First-principles data

* CuMnCr4S8 in F-43m: r2SCAN CIELAB lightness 64, CIE a* 2, CIE 1976 b* coordinate -1, metric chroma C*ab 2